Simulation summary

a-Sn–Ge–As–Te (6 at.% Sn, 30 at.% Ge, 5 at.% As and 59 at.% Te) | r2SCAN+rVV10 (remark: a learned potential made the glass) | mass per unit volume: 5.497 g/cm^3 | Young's modulus of elasticity: 24.631 GPa | average atomic coordination: 2.795 | mean bond length ⟨d⟩: 2.718 angstrom | ΔEf: 0.028 eV atom⁻¹
amorphous Si89Ge11 oxide | r2SCAN+rVV10 (remark: a learned potential made the glass) | volumetric mass density: 2.39 g/cm^3